Crystal, Symmetry, Case, Method, Density of states within about 0.4 eV of the Fermi energy [states/eV per atom]
Pt9ZnIn2, P4/mmm, "Au on the Pt site (site 1 of 4), 1 out of 18", DFT (PBEsol), 0.695
MgRu6As4, P-6m2, "Au on the Ru site (4-fold site), 1 out of 18", HSE03, 0.397